r2SCAN+U predicts that TiCr₃La₃BaO₁₂ (space group Pmmm) has an average QTAIM charge of Ba of 1.56 e, an average QTAIM charge of La of 2.16 e, an average QTAIM charge of Cr of 1.87 e, an average QTAIM charge of Ti of 2.35 e and an average QTAIM charge of O of -1.33 e.

r2SCAN gives antiperovskite SnCo₃C an average QTAIM charge of Co of 0.24 e, an average QTAIM charge of Sn of 0.49 e and an average QTAIM charge of C of -1.20 e.

r2SCAN+rVV10 predicts that C₉H₁₂BrN₃O₄S (space group P1̄) has an average QTAIM charge of C of 0.50 e, an average QTAIM charge of H of 0.09 e, an average QTAIM charge of O of -1.28 e, an average QTAIM charge of N of -1.34 e, an average QTAIM charge of S of 3.65 e and an average QTAIM charge of Br of -0.05 e.

r2SCAN gives MnGeO (space group Pmn2₁) an average QTAIM charge of Mn of 1.18 e, an average QTAIM charge of Ge of 0.13 e and an average QTAIM charge of O of -1.31 e.

r2SCAN gives Ga₅Co₆Ta (space group Cmmm) an average QTAIM charge of Ta of 1.15 e, an average QTAIM charge of Co of -0.40 e and an average QTAIM charge of Ga of 0.25 e.

r2SCAN gives Zn₆PdNiBa₂ (space group Fm3̄m) an average QTAIM charge of Ba of 1.21 e, an average QTAIM charge of Ni of -0.70 e, an average QTAIM charge of Pd of -1.05 e and an average QTAIM charge of Zn of -0.11 e.

r2SCAN predicts that Zr2Rh3Al (space group P63/mmc) has an average QTAIM charge of Zr of 1.54 e, an average QTAIM charge of Rh of -1.61 e and an average QTAIM charge of Al of 1.74 e.

r2SCAN+U predicts that mullite-type Mn₂SmO₅ has an average QTAIM charge of Sm of 2.24 e, an average QTAIM charge of Mn of 1.91 e and an average QTAIM charge of O of -1.21 e.

r2SCAN predicts that Ir₂Te₃ (space group Pbcn) has an average QTAIM charge of Ir of -0.35 e and an average QTAIM charge of Te of 0.24 e.

r2SCAN gives CsUO₁₁N₃ (space group R3̄c) an average QTAIM charge of Cs of 0.94 e, an average QTAIM charge of U of 3.05 e, an average QTAIM charge of N of 0.89 e and an average QTAIM charge of O of -0.60 e.

r2SCAN+rVV10 gives UAg₂Rb₂Se₄ (space group C2/m) an average QTAIM charge of Rb of 0.80 e, an average QTAIM charge of Ag of 0.21 e, an average QTAIM charge of U of 1.96 e and an average QTAIM charge of Se of -1.00 e.

r2SCAN predicts that Au₃Ca₄Si (space group Pmm2) has an average QTAIM charge of Ca of 1.39 e, an average QTAIM charge of Au of -1.44 e and an average QTAIM charge of Si of -1.22 e.

r2SCAN gives MoVB₃ (space group Cmcm) an average QTAIM charge of V of 1.13 e, an average QTAIM charge of Mo of 1.03 e and an average QTAIM charge of B of -0.72 e.

r2SCAN gives Hf5Ni2Pt (space group Ibam) an average QTAIM charge of Hf of 1.27 e, an average QTAIM charge of Ni of -1.74 e and an average QTAIM charge of Pt of -2.87 e.

r2SCAN predicts that Sn₃AlTi₂ (space group Amm2) has an average QTAIM charge of Ti of 1.11 e, an average QTAIM charge of Al of 0.49 e and an average QTAIM charge of Sn of -0.91 e.

r2SCAN+rVV10 gives MgY₂Se₄ (space group Pnma) an average QTAIM charge of Y of 2.00 e, an average QTAIM charge of Mg of 1.65 e and an average QTAIM charge of Se of -1.41 e.

r2SCAN predicts that Y6SbS4 (space group Cmcm) has an average QTAIM charge of Y of 1.55 e, an average QTAIM charge of Sb of -2.20 e and an average QTAIM charge of S of -1.74 e.

r2SCAN gives RhNi₉Ti₂ (space group P4/mmm) an average QTAIM charge of Ti of 1.45 e, an average QTAIM charge of Ni of -0.29 e and an average QTAIM charge of Rh of -0.30 e.

r2SCAN gives Ag₂PtSr₈ (space group C2/m) an average QTAIM charge of Sr of 0.94 e, an average QTAIM charge of Pt of -2.87 e and an average QTAIM charge of Ag of -2.34 e.

r2SCAN gives AlGa₃La₃ (space group C2/m) an average QTAIM charge of La of 1.24 e, an average QTAIM charge of Ga of -1.38 e and an average QTAIM charge of Al of 0.43 e.

r2SCAN+U gives NiCrO4 (space group C2/m) an average QTAIM charge of Ni of 1.45 e, an average QTAIM charge of Cr of 2.22 e and an average QTAIM charge of O of -0.92 e.

r2SCAN predicts that Os₂ZnSr₆O₁₂ (space group C2/m) has an average QTAIM charge of Sr of 1.60 e, an average QTAIM charge of Zn of 1.38 e, an average QTAIM charge of Os of 2.29 e and an average QTAIM charge of O of -1.30 e.

r2SCAN+rVV10 predicts that C₁₀H₁₁N₃O₂S (space group Cc) has an average QTAIM charge of C of 0.33 e, an average QTAIM charge of H of 0.19 e, an average QTAIM charge of O of -1.25 e, an average QTAIM charge of N of -0.99 e and an average QTAIM charge of S of 0.11 e.

r2SCAN predicts that Pd₅Sr₂P₂ (space group P4/mmm) has an average QTAIM charge of Sr of 1.35 e, an average QTAIM charge of Pd of -0.39 e and an average QTAIM charge of P of -0.37 e.